Calculated properties

| Compound | Space group | Case | Functional | Remark | Average electron effective mass [m_0] |
|---|---|---|---|---|---|
| HfTi3O8 | Immm, #71 | biaxially strained by +0.75% in the (001) plane | AM05 | doubtful | 0.99 |
| MgZnO2 | P3m1, #156 | biaxially strained by +3% in the (0001) plane | DFT (LDA) | - | 0.26 |
| GeSiO4 | C2, #5 | uniaxial strain ∥ [001]: +4.5% | DFT (PBEsol) | - | 0.61 |
| InAlPAs | R3m, #160 | - | DFT (PBEsol) | - | 0.08 |